Q: What does r2SCAN give for Cu1 P1 Pt1 Te2 (Cmc21)?
A: The calculated density is 8.374 g/cm^3, the mean NN distance is 2.486 Å, the a-axis length is 3.987 Å, the cell parameter along the b axis is 17.34 Å, the c lattice constant is 6.252 Å and the Te-site bond length averaged over the 4 nearest neighbours is 2.581 Å.

Task: estimate the HSE06 result for Mg3 S2 Te1 (P-3m1).
Answer: calculated band-gap energy 0.83 eV